Simulation summary

[optB88-vdW] hcp elemental tantalum [P63/mmc] (remark: doubtful): softest optical mode frequency at q = 0 (negative if unstable) = -64.03 cm^-1
[rVV10] CBrN [P4/nmm], at 1.5 GPa: softest optical mode frequency at q = 0 (negative if unstable) = 80.09 cm^-1
[DFT (PBEsol)] orthorhombic PbSiOSe2 [P212121]: softest optical mode frequency at q = 0 (negative if unstable) = 23.47 cm^-1
[EAM (force field)] tetragonal Fe2CoPd [I4/mmm]: softest optical mode frequency at q = 0 (negative if unstable) = 144.1 cm^-1
[PET-OMAD-S+D3(BJ) (machine-learned potential)] trigonal Ga6Se5S [P3m1]: softest optical mode frequency at q = 0 (negative if unstable) = 20.73 cm^-1
[PET-OMat-S (machine-learned potential)] orthorhombic TaBi2 [Pnma]: softest optical mode frequency at q = 0 (negative if unstable) = 18.72 cm^-1
[MACE-MPA-0 (machine-learned potential)] tetragonal VW5Sn2 [P-4m2]: softest optical mode frequency at q = 0 (negative if unstable) = 70.27 cm^-1
[DFT (PBEsol)] Nb6C5N [P-31m]: softest optical mode frequency at q = 0 (negative if unstable) = 183.2 cm^-1
[DFT (PBEsol)] orthorhombic AuZn2 [Immm]: softest optical mode frequency at q = 0 (negative if unstable) = 110.9 cm^-1
[DFT-LDA] trigonal LiGeBiSe3 [P3m1]: softest optical mode frequency at q = 0 (negative if unstable) = 60.71 cm^-1
[Stillinger-Weber (force field)] monoclinic elemental silicon (Si) [C2/m], +3.6% biaxial (010) strain at constant perpendicular cell length: softest optical mode frequency at q = 0 (negative if unstable) = 124.5 cm^-1
[DFT (PBEsol)] tetragonal Nb2Pd3Ag [P4mm]: softest optical mode frequency at q = 0 (negative if unstable) = 77.06 cm^-1
[DFT (PBEsol)] orthorhombic CoPtPd2 [Pmm2]: softest optical mode frequency at q = 0 (negative if unstable) = 94.06 cm^-1
[rVV10] monoclinic C20H12As4S4 [C2/c]: softest optical mode frequency at q = 0 (negative if unstable) = 12.42 cm^-1
[DFT (PBEsol)] tetragonal Pd2NiIn [P4/mmm]: softest optical mode frequency at q = 0 (negative if unstable) = 120.2 cm^-1
[DFT-LDA] zirconium silicon telluride (ZrSiTe), 2D sheet, uniaxial strain of +3% parallel to the shortest primitive vector: softest optical mode frequency at q = 0 (negative if unstable) = 65.39 cm^-1
[SevenNet-l3i5+D3(BJ) (machine-learned potential)] orthorhombic C3H5As3O8 [Cmc21]: softest optical mode frequency at q = 0 (negative if unstable) = 46.07 cm^-1
[hybrid DFT (HSE06)] rhombohedral La4Zn2In [R-3m]: softest optical mode frequency at q = 0 (negative if unstable) = 30.50 cm^-1
[rigid-ion Morse (force field)] trigonal Sr3ZrTi2O9 [P-3m1]: softest optical mode frequency at q = 0 (negative if unstable) = 109.1 cm^-1
[MACE-MPA-0 (machine-learned potential)] orthorhombic CoSbTe [Pmn21]: softest optical mode frequency at q = 0 (negative if unstable) = 90.73 cm^-1
[rigid-ion Morse (force field)] tetragonal Mg2ZnGe2O7 [P-421m]: softest optical mode frequency at q = 0 (negative if unstable) = -73.32 cm^-1
[DFT (PBEsol)] trigonal SrMnWO6 [P312]: softest optical mode frequency at q = 0 (negative if unstable) = 73.93 cm^-1
[MACE-MPA-0 (machine-learned potential)] tetragonal V4MoIr5 [P4/mmm]: softest optical mode frequency at q = 0 (negative if unstable) = 43.88 cm^-1
[MACE-MPA-0 (machine-learned potential)] AlCo3Ag [R3m]: softest optical mode frequency at q = 0 (negative if unstable) = 62.72 cm^-1
[MACE-MPA-0 (machine-learned potential)] rhombohedral PdCo2Si4 [R-3m]: softest optical mode frequency at q = 0 (negative if unstable) = 84.24 cm^-1
[PET-MAD-S 1.6 (machine-learned potential)] hexagonal SrPdCu4 [P-6m2]: softest optical mode frequency at q = 0 (negative if unstable) = 80.74 cm^-1
[PET-OMat-S (machine-learned potential)] tetragonal BaVP2 [P4/nmm]: softest optical mode frequency at q = 0 (negative if unstable) = -184.7 cm^-1
[PET-MAD-S 1.6 (machine-learned potential)] TaTi4W5 [P4/mmm]: softest optical mode frequency at q = 0 (negative if unstable) = 38.08 cm^-1
[GFN1-xTB (tight binding)] In5PAs3Sb [Imm2]: softest optical mode frequency at q = 0 (negative if unstable) = -25.58 cm^-1
[DFT (PBEsol)] hexagonal HgCu5 [P-62m]: softest optical mode frequency at q = 0 (negative if unstable) = 97.67 cm^-1
[SevenNet-0 (machine-learned potential)] tetragonal Ca5Au4Al [P4/mmm]: softest optical mode frequency at q = 0 (negative if unstable) = 26.90 cm^-1
[rVV10] tetragonal carbon diselenide (CSe2) [P42/mnm], 6 GPa: softest optical mode frequency at q = 0 (negative if unstable) = 62.13 cm^-1